formula  system  theory  remark  C_Q (e²qQ/h) of ¹¹⁵In [MHz]  electric-field-gradient (EFG) asymmetry η
amorphous InGaZnO4  In atom (bonded to 5 O; 2.99 Å from the defect) at interstitial H (charge +1; as a hydroxyl; nearest metals Ga at 2.3 Å, Zn at 2.6 Å, In at 2.8 Å, In at 2.9 Å and In at 3.0 Å)  DFT-r2SCAN  such values missed their lab check, which had only other elements; a learned potential made the glass; includes a lasting rearrangement of the glass  234  0.74